{"compound": "LaPdAl₁₁", "space_group": "No. 2", "system": "neutral vacancy on the Al sublattice (V_Al) (next to 9 Al, 2 La and 1 Pd), 26-site supercell, all Δμ = 0 relative to the elemental phases", "method": "OFR2", "remark": "doubtful: it includes the strain energy of another functional's geometry", "formation energy [eV]": 0.56}
{"compound": "BaIr₂", "space_group": "No. 212", "system": "neutral vacancy on the Ir sublattice (V_Ir), 24-atom cell, Ir-rich growth conditions", "method": "r2SCAN meta-GGA", "remark": "doubtful: the cell's symmetry or starting geometry may have kept it from a lower structure", "formation energy [eV]": 3.28}
{"compound": "Rh₂PdZn₃", "space_group": "No. 123", "system": "neutral vacancy on the Zn sublattice (V_Zn) (8-fold site), 24-site supercell, all Δμ = 0 relative to the elemental phases", "method": "GAM", "remark": "doubtful: it includes the strain energy of another functional's geometry", "formation energy [eV]": 3.24}
{"compound": "Ti₂Cr₂C₃N", "space_group": "No. 166", "system": "neutral vacancy on the C sublattice (V_C) (next to 6 Cr), 32-site supercell, all Δμ = 0 relative to the elemental phases", "method": "SevenNet-l3i5 (machine-learned potential)", "formation energy [eV]": -0.97}
{"compound": "MgLaPt", "space_group": "P31m", "system": "neutral Mg vacancy, 27-atom cell, from the pure elements", "method": "DFT (PBEsol)", "formation energy [eV]": 1.43}
{"compound": "ordered Ga₀.₇₅Al₀.₂₅N", "space_group": "No. 25", "system": "neutral Ga-on-Al antisite defect (Ga_Al), 32-site supercell, all Δμ = 0 relative to the elemental phases", "method": "DFT (PBEsol)", "formation energy [eV]": 1.74}
{"compound": "Ag₆ZnGa", "space_group": "No. 123", "system": "neutral H interstitial defect (Hᵢ), 32-site supercell, all Δμ = 0 relative to the elemental phases", "method": "SOGGA", "remark": "doubtful: it includes the strain energy of another functional's geometry", "formation energy [eV]": 0.52}
{"compound": "Zr3SeTe5", "space_group": "P3m1", "system": "neutral Te vacancy (site 5 of 5), 36-atom cell, from the pure elements", "method": "HSE06+D3(BJ)", "remark": "doubtful: it includes the strain energy of another functional's geometry", "formation energy [eV]": 3.85}
{"compound": "W₂TiMoTe₈", "space_group": "No. 187", "system": "neutral Mo-on-Te antisite defect (Mo_Te) (site 2 of 4), 36-site supercell, all Δμ = 0 relative to the elemental phases", "method": "r2SCAN-L", "remark": "doubtful: it includes the strain energy of another functional's geometry", "formation energy [eV]": 3.46}
{"compound": "AlBN₂", "space_group": "No. 115", "system": "neutral vacancy on the N sublattice (V_N) (next to 2 Al and 2 B), 32-site supercell, all Δμ = 0 relative to the elemental phases", "method": "MACE-MPA-0 (machine-learned potential)", "formation energy [eV]": 4.35}
{"compound": "HfIrGa₅", "space_group": "No. 123", "system": "neutral Ga-on-Ir antisite defect (Ga_Ir), 28-site supercell, all Δμ = 0 relative to the elemental phases", "method": "SevenNet-0 (machine-learned potential)", "remark": "doubtful: it relaxed to a cell whose proportions differ from the given one's by over 8%", "formation energy [eV]": 2.38}
{"compound": "SrMg₆Au₄", "space_group": "No. 187", "system": "neutral O interstitial defect (Oᵢ), 33-site supercell, all Δμ = 0 relative to the elemental phases", "method": "WC", "remark": "doubtful: it includes the strain energy of another functional's geometry", "formation energy [eV]": -3.35}